DFT results

[HSE06] B1 magnesia, N_{O}-N_{O} complex, charge +3, spin 1/2, about C2v symmetry, nucleus: Mg with 5 O at 1.97 to 2.13 Å and 1 N at 2.17 Å, 2.17 Å from the atom with the most spin, mean of 2 alike (remark: the isotropic part lacks core polarization): principal ²⁵Mg hyperfine value (smallest in size) = -4.62 MHz, principal ²⁵Mg hyperfine value (middle in size) = -4.63 MHz, principal ²⁵Mg hyperfine value (largest in size) = -7.84 MHz